Simulation summary

Pt5Ni7 in C2/m, (001) surface, 5.5 Å film
functional: HSE06 hybrid DFT
remark: doubtful: the cells may be in different spin or electronic states, so their differences needn't come from the stated change
near-Fermi-level density of states (DOS, window half-width ≈ 0.2 eV): 0.319 states/eV per atom
spin polarisation near the Fermi level: -18.97 %
maximum site-projected spin moment: 1.454 μ_B

Fe₃PtPd₂(110) surface in Pmmm, #47, 8.7 Å thick film
functional: HSE06 hybrid DFT
remark: doubtful: it includes the strain energy of another functional's geometry
surface energy per unit area: 1.61 J m-2

Y₃Zn₂Ga(112̄0) surface in P3̄m1, #164, 10.0 Å thick film
functional: vdW-DF
near-Fermi-level density of states (DOS, window half-width ≈ 0.2 eV): 1.009 states/eV per atom

HfZrNi₂Au in Cmmm, #65
functional: SCAN+rVV10
remark: doubtful: it includes the strain energy of another functional's geometry
ΔHf: -0.69 eV per atom

CaLa3Pt2 in Pmc21, (110) surface, 8.6 Å film
functional: vdW-DF-cx
remark: doubtful: it includes the strain energy of another functional's geometry
surface energy per unit area: 1.20 J m-2

IrPt₂B₂(001) surface in C2/m, #12, 10.8 Å thick film
functional: SCAN+rVV10
near-Fermi-level density of states (DOS, window half-width ≈ 0.2 eV): 0.347 states/eV per atom

Rb₂TiF₅ in P4/mmm, #123, substitutional Cl impurity at the F site (2-fold site), site fraction 1/20
functional: DFT (PBEsol)
substitution energy: 2.70 eV

K₃NaP₂O₆F₂ in P3̄m1, #164, neutral Na-on-K antisite defect (20-fold site), 28 atoms per supercell, pure elements as reference
functional: MACE-MPA-0 (machine-learned potential)
energy of formation: 0.20 eV

D022 TiAl₃ in I4/mmm, #139
functional: r²SCAN+rVV10
near-Fermi-level density of states (DOS, window half-width ≈ 0.4 eV): 0.420 states/eV per atom

Ga₆SbAs₅(101̄0) surface in P31m, #157, 18.2 Å thick film
functional: r2SCAN meta-GGA
calculated Eg (direct): 1.065 eV

AuAl in P6̄m2, #187, substitutional Ge impurity at the Al site, site fraction 1/12
functional: r²SCAN+SOC
substitution energy: 1.13 eV

HfNb₂C₃ in P3̄m1, #164
functional: r²SCAN+SOC
near-Fermi-level density of states (DOS, window half-width ≈ 0.2 eV): 0.261 states/eV per atom

Ta2W2C3Si in C2/m, (010) surface, 7.7 Å film
functional: DFT-LDA
calculated E_gap: 0.00 eV

Y₂S₃(010) surface in Pnma, #62, 5.7 Å thick film
functional: DFT (PBEsol)
ionization energy: 5.65 eV

TiW2NbSe8 in P-6m2
functional: rVV10
compression modulus: 48 GPa

monoclinic NiTi
functional: rMS-RPBEl
remark: doubtful: it includes the strain energy of another functional's geometry
ΔHf: -0.43 eV per atom
expt.: NiTi (B2, Pm-3m): formation enthalpy -67.7 kJ/mol (298.15 K, calorimetry)

Nb₃Ag₂ in I4/mmm, #139
functional: r2SCAN meta-GGA
V/N: 17.7 Å^3/atom

Sc₈As₃Te₄S in R3̄m, #166
functional: r2SCAN meta-GGA
cell parameter a: 7.907 Å
c-axis lattice parameter: 19.98 Å

YbMn₂Ge₂(100) surface in I4/mmm, #139, 7.8 Å thick film
functional: PET-OMat-S (machine-learned potential)
surface energy per unit area: 1.63 J m-2

MgNi2Sb in Fm-3m, (110) surface, 10.8 Å film
functional: TM
workfunction: 4.10 eV

ScCrS₃ in R3̄, #148
functional: DFT (PBEsol)
maximum site-projected spin moment: 2.676 μ_B

Cs₂SnHg₂Te₄(010) surface in C2/m, #12, 9.4 Å thick film
functional: vdW-DF3-opt2
electron affinity χ: 3.27 eV

TiTaPtAl₃ in Amm2, #38, substitutional Ni impurity at the Pt site, site fraction 1/6
functional: r2SCAN meta-GGA
cell parameter a: 3.885 Å
length of lattice vector b: 3.870 Å
c-axis lattice parameter: 12.36 Å
mean distance between the dopant and its 12 nearest neighbours: 2.765 Å
volume change per atom: -0.681 %

Cs4Cu2SbBi in Amm2, neutral Cs vacancy (16-fold site), 32-atom cell, from the pure elements
functional: DFT (PBEsol)
remark: doubtful
energy of formation: 1.32 eV

CsRbMn₂Br₆ in P6̄m2, #187
functional: r²SCAN+rVV10
remark: not the ground state
ΔHf: -1.79 eV per atom

Zn3TlInSe6 in R3
functional: r2SCAN meta-GGA
V/N: 25.9 Å^3/atom

CaIrSn(100) surface in P4/nmm, #129, 6.6 Å thick film
functional: WC
calculated E_gap: 0.00 eV

Pb3SeTe2 in C2/c, (010) surface, 20.2 Å film
functional: DFT-LDA
remark: doubtful: it includes the strain energy of another functional's geometry
surface energy per unit area: 0.47 J m-2

MnAuAg(110) surface in I4mm, #107, 4.7 Å thick film
functional: DFT-LDA
near-Fermi-level density of states (DOS, window half-width ≈ 0.2 eV): 0.544 states/eV per atom
spin polarisation near the Fermi level: -42.03 %
maximum site-projected spin moment: 4.135 μ_B

GeS₂ in P4₂/nmc, #137, substitutional Co impurity at the Ge site, site fraction 1/8
functional: r²SCAN+D3(BJ)
remark: doubtful: the moment doesn't fit the electron count, so bands are partly filled on this k-mesh
total spin magnetic moment of the cell: 3.219 μ_B
maximum site-projected spin moment: 2.180 μ_B

MgAu2AgAl2 in P-3m1
functional: r2SCAN meta-GGA
ΔHf: -0.39 eV per atom

CrMo₃Fe₂ in Amm2, #38
functional: SCAN+rVV10
remark: doubtful
near-Fermi-level density of states (DOS, window half-width ≈ 0.4 eV): 0.632 states/eV per atom
spin polarisation near the Fermi level: 4.38 %
maximum site-projected spin moment: 2.641 μ_B